Q: What does r²SCAN+rVV10 give for CuInP₂S₆ (monolayer, structure type CuInP₂S₆) (relaxed from a polar start, dipole pointing up) (remark: not checked against measurements; another form is lower than the polar one)?
A: The out-of-plane distance Δz between the two surface atomic planes is 3.36 Å, the P_2D (out of plane, positive upward) is 4.290 pC/m and the electrostatic potential jump across the slab, top minus bottom vacuum is 0.485 V.